Calculated properties

Crystal  Space group  Case  Theory  Lowest zone-center optical phonon frequency (negative if imaginary) [1/cm]
Mo₂Ru₄AgAl  R3̄m, No. 166  uniaxial strain ∥ [0001]: -3.6%, transverse dimensions constant  PET-OMat-S (machine-learned potential)  117.2